PBEsol run on SrCaGe [P6̄2m] finished: K0 = 36 GPa
PBEsol run on ordered HgSe₀.₅S₀.₅ [Cm] finished: crystal density = 7.857 g/cc, nearest-neighbor distance averaged over all atoms = 2.574 Å, cell parameter a = 15.68 Å, unit-cell edge length b = 4.247 Å, c = 7.354 Å, lattice parameter β (conventional cell) = 117.9 deg
PBEsol run on MgSn2 [P-62m], Au substituting for Mg, 1 in 12 finished: cell parameter a = 5.799 Å, average nearest-neighbor distance at the 12-coordinate dopant site = 3.215 Å, per-atom volume change ΔV/V0 = -0.338 %
LDA run on MoPd₂Au₂ [P3̄m1], neutral O in an interstitial position (Oᵢ), cell size N_atoms = 35 finished: DOS near EF (about ±0.4 eV) = 0.701 states/eV per atom
TPSS run on CaMgNbN3 [C2] finished: atomic volume = 14.1 Å³/atom
PBEsol run on Hg2InSe [C2/m], (010) surface, 10.2 Å film finished: nearest-neighbor distance averaged over all atoms = 2.780 Å, distance between the top and bottom atomic planes of the slab = 8.609 Å, shortest interatomic distance = 2.539 Å
r2SCAN run on Y₃LaO₆ [R3̄] finished: atomic volume = 15.8 Å³/atom
LDA run on Mn₂FeGe₃ [Cmmm], neutral missing Ge atom (v_Ge) (site 1 of 2), cell size N_atoms = 36 finished: DOS near EF (about ±0.4 eV) = 0.561 states/eV per atom, spin polarization around the Fermi energy = -28.01 %, max. atomic spin moment ms = 2.688 μ_B